First-principles data

Ag8Cu [P-1], (010) surface, 9.7 Å film
functional: optB88-vdW
remark: doubtful: it includes the strain energy of another functional's geometry
surface energy γ: 1.23 J/m2